Calculated properties

AlHCl<sub>2</sub>(a) → AlHCl(a) + Cl(a) on NiAl(110)-Al/Ni; rev-vdW-DF2 (remark: this method missed its lab check; no saddle was found on the path); barrier along the proposed path, relative to the adsorbed reactant: 0.47 eV; maximum energy along the proposed reaction path, relative to the gas-phase reactant: -1.45 eV
elemental silicon, Ru<sub>i</sub> center, global-minimum configuration found for each charge state; DD-r2SCAN; diagonal component of the isotropic elastic dipole tensor, P<sub>11</sub> = P<sub>22</sub> = P<sub>33</sub> (charge state 0, positive for lattice expansion): 1.6 eV
splitting of adsorbed Ta(NH<sub>3</sub>)I into adsorbed Ta(NH<sub>3</sub>) and one iodine adatom on the nitrogen-terminated (10-11) plane of epsilon-phase TaN; RPBE//rev-vdW-DF2; activation barrier relative to the adsorbed reactant: 0.35 eV
methylated amorphous SiO<sub>2</sub> as a model for SiOCH, with 2.8 Si–CH<sub>3</sub> nm⁻² and 1.4 OH nm⁻², reaction AlH3(NMe3) → AlH3* + NMe3 (AlH3(NMe3) = trihydrido(trimethylamine)aluminium), simulation cell cross-section 1.45 nm²; ωB97M-V//r2SCAN+rVV10 (remark: r2SCAN+rVV10 missed its lab check on barriers; one patch of a glass that a learned potential made; the saddle may be that of another motion; the slab may have a lower form); activation barrier from the adsorbed state: 0.84 eV; apparent activation energy relative to the separated reactants: 0.04 eV
α-aluminium oxide, Ge<sub>Al</sub> center, charge -1, atom: Al with 6 O at 1.90 to 1.93 Å, 2.8 Å from the defect; r2SCAN meta-GGA; ground-state Bader charge of Al: 2.53 e; Δq<sub>Bader</sub>(Al) relative to the pristine bulk: 0.01 e
atomic Cl adsorbed on bare anatase TiO2(001), adsorbate density 0.78 nm^-2; r2SCAN+rVV10 (remark: the real surface's reconstruction is left out; a bond of the surface opens); surface distortion energy: 2.98 eV; interaction energy between the distorted adsorbate and distorted surface: -4.75 eV; nonlocal vdW term of the adsorption energy: -0.01 eV; ΔZPE of adsorption: 0.03 eV; top harmonic vibrational wavenumber of the adsorbate: 354 cm⁻¹
lead zirconate titanate 50/50 [#160], Ru<sub>Ti</sub> center; G0W0@r2SCAN + r2SCAN relaxation energies (remark: less sure for a partly filled d or f shell; the host's gap is unsure; a doubtful quasiparticle; not converged with the cell's size; not checked against measurements); (-/2-) CTL above the VBM: 3.14 eV
uncovered Pt(111) substrate, one impact of a neutral 4 eV Xe atom, incident axis tilted 45° from the surface normal, two top-layer Pt atoms 0.92 and 1.05 Å off axis, slab T = 0 K, depth from the top host atom (+ below, − above); r2SCAN molecular dynamics (remark: one trajectory, not a mean); E<sub>kin</sub> of the projectile at 1.3 fs: 4.05 eV; E<sub>kin</sub> of the projectile at 27.2 fs: 4.08 eV; E<sub>kin</sub> of the projectile at 53.7 fs: 4.11 eV; E<sub>kin</sub> of the projectile at 80.2 fs: 4.05 eV; E<sub>kin</sub> of the projectile at 107.2 fs: 3.72 eV; E<sub>kin</sub> of the projectile at 136.1 fs: 2.66 eV
gaseous SiH(NCO)⁻, doublet, anion of: hydrido(isocyanato)silicon; ωB97X-D3(BJ); Si–H distance: 1.540 Å; Si–N distance: 1.838 Å; H-Si-N bond angle: 94 deg
bare, unpassivated (110) RuAl, O atom (in C5MoO5; bonded to C and Mo) of reacted Mo(CO)6 (split into C5MoO5 (on Al and Ru) and CO (on Al and Ru)), 1.00 nm⁻² coverage; r2SCAN ΔSCF on r2SCAN+rVV10 geometries (remark: not checked against measurements; other products may be lower); shift in oxygen 1s binding energy, referred to the vacuum level by adding the adsorbate-free surface's work function, from that of oxygen bonded to carbon in molybdenum hexacarbonyl vapor: -4.06 eV; initial-state part of the O 1s shift (relative to O bonded to C in gaseous hexacarbonylmolybdenum, after adding the adsorbate-free surface's work function): -1.26 eV; final-state (screening) part of the O 1s shift (relative to O bonded to C in gaseous hexacarbonylmolybdenum, after adding the adsorbate-free surface's work function): -2.80 eV
rhodium monosilicide [#62], randomly distributed substitutional Si on Rh sites, Rh-site fraction 6%, overall site fraction 3.0/100, no phonons, direction-averaged; PBEsol + Kubo-Greenwood (remark: not checked against measurements; may be somewhat high, as the method gives the perfect crystal a resistivity too; the host has few or slow carriers, so it may be off severalfold; a cell changed shape, which a film might not allow); residual electrical resistivity: 121 μΩ cm; concentration-normalised residual resistivity of the defects: 40 μΩ cm per % of sites
low-density non-crystalline InGaZnO<sub>4</sub> (mass density 4.75 g/cm³), O atom (bonded to 2 Ga and 2 Zn; to 2 Ga and 1 Zn without the defect; 2.53 Å from the defect) at interstitial H (charge -1; as H on metal; nearest metals Ga at 1.7 Å, In at 2.0 Å, In at 2.4 Å, In at 3.2 Å and Ga at 3.4 Å); r2SCAN meta-GGA (remark: not checked against measurements; a learned potential made the glass; usually not the lowest form at this charge; without the cell's charged background, about 0.2 eV higher per unit of positive charge; with the core hole its sign may differ); initial-state O 1s core-level shift (CLS) from the mean O binding energy in the defect-free film: -0.10 eV; initial-state O 1s core-level binding energy shift relative to the same atom in the defect-free structure: -0.27 eV